Calculated properties

hybrid DFT (HSE06) run on TaNi2Al (space group P4/mmm) finished: bulk elastic modulus = 198 GPa